DFT results

At the r²SCAN level, SnSi7 (Cm) shows a volume per atom of 21.7 Å³/atom.
According to PBEsol+DMFT, manganese selenide (MnSe) (Pmc2_1) (lattice fixed to that of MnS) has a largest screened d-shell local moment in the paramagnetic phase of 4.682 μB and a largest instantaneous d-shell magnetic moment of 4.716 μB.
According to GGA-PBEsol, NaAlSbH (R3m) has an average high-frequency dielectric constant of 7.838, a long-wavelength refractive index n∞ averaged over polarisation directions of 2.800 and a birefringence Δn (ne − no) of -0.673.
At the PBEsol+SOC level, FeZn5 (R32) (remark: not the ground state) shows a net spin moment of 0.29 μB/atom.
According to HISS, Al2PSb (Pmc2_1) (-1.2% uniaxial strain parallel to [001]) has a theoretical lowest direct bandgap of 1.717 eV.
According to MACE-MPA-0 (machine-learned potential), YMn2Cu (R3m) has a lowest zone-centre optic mode frequency (negative when imaginary) of 101.2 cm^-1.
At the HSE level, SrMgZnN2 (I4mm) shows a theoretical bandgap energy of 0.89 eV.
According to HLE17, CdZn3O4 (P-43m) has a conduction-band effective mass of 0.25 m₀.
At the HSE level, Zr2PtSi2 (P4/mbm) shows a theoretical bandgap energy of 0.00 eV.
Experimentally, SiO2 (quartz, P3121) has a refractive index of 1.54 (rounded). Experimentally, SiO2 (α-quartz, P3121) has an exciton binding energy of 0.6 eV (single crystal, approximate, absorption edge minus first exciton peak). At the G0W0+BSE level, SiO2 (Pnma) shows a binding energy of the lowest zero-momentum exciton of 0.958 eV, an energy of the first bright exciton of 7.538 eV and a real part of the complex refractive index at 589 nm with excitonic effects of 1.593.
According to PET-OMAD-S (machine-learned potential), Cu2HgGeSe2Te2 (Fmm2) ((010) in-plane biaxial strain of -1.6%) has a strain energy of 3.789 meV/atom and an average in-plane stress (tensile positive) of -1.500 GPa.
According to GGA-PBEsol, PtCuAl2 (Cm) has a mean bond length between the Pt site and its 13 nearest neighbours of 2.775 Å.
At the GGA-PBEsol level, CsRbTlInO4 (P2/m) shows a lowest zone-centre optic mode frequency (negative when imaginary) of 59.78 cm^-1, an average high-frequency dielectric constant of 4.912 and a long-wavelength refractive index n∞ averaged over polarisation directions of 2.216.
According to r2SCAN+SOC, CaLa2Al2 (Cmmm) (remark: doubtful: it includes the strain energy of another functional's geometry) has an enthalpy of formation of -0.30 eV atom⁻¹.
At the DFT-LDA level, 3R graphite (carbon) shows a lowest zone-centre optic mode frequency (negative when imaginary) of 881.4 cm^-1.
According to GGA-PBEsol, Mg3Zn3S5Se (P3m1) has a conduction-band effective mass of 0.19 m₀.